DFT results

Compound; Symmetry; Case; Functional; Remark; Result
(112̄0) Ni₂AuIn₂ surface; #156; film thickness 6.4 Å; PBEsol; -; "nearest-neighbor distance averaged over all atoms 2.547 Å; film thickness measured between the outermost atomic centers 4.588 Å; separation of the closest pair of atoms 2.475 Å"
(100) LaOs₂Si₂ surface; #139; film thickness 8.4 Å; r2SCAN; -; "nearest-neighbor distance averaged over all atoms 2.523 Å; film thickness measured between the outermost atomic centers 6.625 Å; separation of the closest pair of atoms 2.358 Å"
(111) cubic PbF₂ surface; -; film thickness 6.9 Å; PBE; -; "nearest-neighbor distance averaged over all atoms 2.438 Å; film thickness measured between the outermost atomic centers 4.691 Å"
TiCrAlC; P-3m1; (10-10) surface, 7.7 Å film; PBE; doubtful; "nearest-neighbor distance averaged over all atoms 2.148 Å; film thickness measured between the outermost atomic centers 6.799 Å; separation of the closest pair of atoms 1.903 Å"
(100) Cd₃SSeTe surface; #44; film thickness 4.4 Å; PBE; -; "nearest-neighbor distance averaged over all atoms 2.580 Å; film thickness measured between the outermost atomic centers 4.420 Å; separation of the closest pair of atoms 2.476 Å"
(110) LiNiAl₂ surface; #225; film thickness 4.2 Å; PBE; -; "nearest-neighbor distance averaged over all atoms 2.524 Å; film thickness measured between the outermost atomic centers 3.670 Å; separation of the closest pair of atoms 2.433 Å"
(100) ordered Sn₀.₅Ge₀.₅ surface; #69; film thickness 8.2 Å; PBE; -; "nearest-neighbor distance averaged over all atoms 2.723 Å; film thickness measured between the outermost atomic centers 5.776 Å; separation of the closest pair of atoms 2.544 Å"
(100) WGeSi surface; #63; film thickness 9.2 Å; PBEsol; -; "nearest-neighbor distance averaged over all atoms 2.540 Å; film thickness measured between the outermost atomic centers 7.363 Å; separation of the closest pair of atoms 2.513 Å"
cubic BAs; F-43m; (110) surface, 16.9 Å film; PBEsol; -; "nearest-neighbor distance averaged over all atoms 2.049 Å; film thickness measured between the outermost atomic centers 15.54 Å; separation of the closest pair of atoms 1.999 Å"
(010) Zr₃CN₂ surface; #71; film thickness 4.6 Å; PBE; -; "nearest-neighbor distance averaged over all atoms 2.224 Å; film thickness measured between the outermost atomic centers 2.386 Å; separation of the closest pair of atoms 2.214 Å"
Bi3SbSeTe5; Cm; sheet, 3 layers; PBE+D3(BJ); -; "nearest-neighbor distance averaged over all atoms 3.003 Å; thickness d from the bottommost to the topmost atom 27.79 Å; average spacing between neighboring layers 10.09 Å"
(010) InSb surface; #59; film thickness 14.6 Å; LDA; -; "nearest-neighbor distance averaged over all atoms 2.971 Å; film thickness measured between the outermost atomic centers 12.05 Å; separation of the closest pair of atoms 2.939 Å"
(112̄0) HfZrNbN₃ surface; #156; film thickness 6.3 Å; r2SCAN; -; "nearest-neighbor distance averaged over all atoms 2.112 Å; film thickness measured between the outermost atomic centers 4.990 Å; separation of the closest pair of atoms 2.060 Å"
(112̄0) VGe₂Sb surface; #160; film thickness 3.6 Å; PBEsol; -; "nearest-neighbor distance averaged over all atoms 2.410 Å; film thickness measured between the outermost atomic centers 2.872 Å; separation of the closest pair of atoms 2.320 Å"
ordered Hf₀.₈Ti₀.₂S₂; #12; isolated sheet, layer count 1; PBE+D3(BJ); -; "nearest-neighbor distance averaged over all atoms 2.500 Å; thickness d from the bottommost to the topmost atom 2.960 Å; lattice constant a 3.573 Å; cell length b 30.85 Å"
Bi2Sb2Se3Te3; C2/m; sheet, 1 layer; PBE+D3(BJ); -; "nearest-neighbor distance averaged over all atoms 2.897 Å; thickness d from the bottommost to the topmost atom 7.273 Å; lattice constant a 4.179 Å; cell length b 7.243 Å"